PET-MAD-S 1.6 (machine-learned potential) predicts that m-HfO2 has a ΔE relative to Pca21 of -21.95 meV/atom.